{"formula": "ScRhSi", "sg": "Pnma", "case": "(101) surface", "xc": "r2SCAN+rVV10", "surface energy σ [J/m2]": 1.9}
{"formula": "rhombohedral CdAlSbTe(01-18) surface", "sg": "R3m", "xc": "r2SCAN", "surface energy σ [J/m2]": 0.4}
{"formula": "monoclinic Cd11Pd(CN2)12(33-1) surface", "sg": "C2/m", "xc": "r2SCAN", "surface energy σ [J/m2]": 0.4}
{"formula": "rhombohedral Mn3CoSi4(3-1-21) surface", "sg": "R3", "xc": "r2SCAN", "surface energy σ [J/m2]": 1.8}
{"formula": "orthorhombic LiRh3(021) surface", "sg": "Imm2", "xc": "r2SCAN", "surface energy σ [J/m2]": 2.2}
{"formula": "orthorhombic Pt2Ge3(001) surface", "sg": "Pnma", "xc": "r2SCAN", "surface energy σ [J/m2]": 1.1}
{"formula": "Lu4AlN3", "sg": "P63/mmc", "case": "(10-12) surface", "xc": "r2SCAN+rVV10", "surface energy σ [J/m2]": 1.9}
{"formula": "triclinic W2Al3Ge(12-2) surface", "sg": "P1", "xc": "r2SCAN", "surface energy σ [J/m2]": 1.9}